At the DFT (PBEsol) level, NiMn (R-3m) shows a density of states N(E) averaged over approximately EF ± 0.2 eV of 1.600 states/eV per atom and a Fermi-surface average of vF of 2.898 10⁵ m/s.
At the PET-OMAD-S (machine-learned potential) level, MgSc (Pm-3m) shows an average volume per atom of 22.6 Å3/atom.
At the DFT (PBEsol) level, Ge5Si (Imm2) ((001) biaxial strain, ε = +0.5%) (remark: without LO-TO splitting) shows a highest Γ-point phonon frequency of 385 cm-1.
According to DFT (PBE), Al2AsSb (C222) has a direction-averaged hole mass mh (harmonic mean) of 0.196 m0.